Calculated properties

- wolframite-type ScTaO4 (space group P2/c), Ag substituting for Sc, 1-in-4 replacement: r²SCAN substitutional energy 10.83 eV
- orthorhombic SiS2 (space group Ibam), Li substituting for Si, 1-in-12 replacement: rVV10 substitutional energy 1.68 eV
- GaB4P5 (space group R3m), neutral Li interstitial, 30-atom cell, from the pure elements: r2SCAN-L (remark: doubtful: it includes the strain energy of another functional's geometry) E_f 1.18 eV
- UPt3 (space group P63/mmc), (10-10) surface, 9.8 Å film: LDA work function Φ 4.17 eV